DFT results

According to DFT (r2SCAN), germanium replacing aluminum in YAlC [Cmcm] (sublattice concentration 1/12) has an a-axis lattice constant of 3.397 Å, a b-axis length of 11.40 Å, a c-axis lattice parameter of 5.063 Å, a doped-site bond distance d_avg, averaged over the 2 nearest neighbours of 2.071 Å and a relative variation of the volume per atom of -0.315 %.

According to DFT (PBEsol), lithium triniobate [Cmcm] has an a-axis lattice constant of 3.804 Å, a b-axis length of 20.64 Å and a c-axis lattice parameter of 8.805 Å.

At the DFT (PBEsol) level, post-perovskite magnesium metagermanate [Cmcm] shows an a-axis lattice constant of 2.820 Å, a b-axis length of 9.370 Å and a c-axis lattice parameter of 6.945 Å.

According to DFT (r2SCAN), Zr4GeSi [P4/mcc] has an a-axis lattice constant of 6.654 Å, a c-axis lattice parameter of 5.345 Å, a crystal density of 6.535 g/cm^3, a mean nearest-neighbor separation of 2.775 Å and a smallest interatomic separation of 2.672 Å.